DFT results

CF3COOH adsorbed on Mo(110), with half a layer of O in threefold hollows (2×1), coverage 0.89 per nm², intact by vdW-DF2 (remark: at best metastable, as a reacted form is lower in r2SCAN+rVV10) → d_min(O_ads-Mo_surf) 2.42 Å